At the r2SCAN+D3(BJ) level, trigonal magnesium tin nitride (P3m1, #156) shows a volume of 14 Å³/atom.
According to DFT (PBE), HfV3O8 (Cmmm) has a magnetic moment of 0.2 μB/atom.
At the DFT (PBEsol) level, orthorhombic ordered Ga$_{0.75}$Al$_{0.25}$P (Amm2, #38) (at a pressure of 1.5 GPa) (remark: doubtful) shows an electron effective mass of 0.42 m_e.
According to DFT (PBEsol), D022 niobium trialuminide (at a pressure of 1.5 GPa) has a density of states within about 0.2 eV of the Fermi level of 0.135 states/eV per atom.
At the GW (G0W0@PBEsol) level, rhombohedral CdBe$_3$SSe$_3$ (R3m, #160) shows a calculated band gap of 3.6 eV.
According to r2SCAN meta-GGA, SnPbS2 (P4/nmm) has a volume of 26 Å³/atom.
At the DFT (PBE) level, trigonal Ti$_3$CN$_2$ (P$\bar{3}$m1, #164) (biaxially strained by +0.5% in the (11$\bar{2}$0) plane) shows a lattice constant a of 3.033 Å, a lattice constant c of 7.442 Å, a density of 5.162 g/cm³, a mean distance to the nearest neighbour of 2.129 Å, a shortest distance from N to its first shell of neighbours of 2.124 Å and a longest distance from N to its first shell of neighbours of 2.174 Å.
According to DFT (PBE), orthorhombic NbVO$_5$ (Pmn2$_1$, #31) has a lattice constant a of 3.721 Å, a lattice constant c of 12.38 Å, a density of 3.913 g/cm³ and a mean distance to the nearest neighbour of 1.764 Å.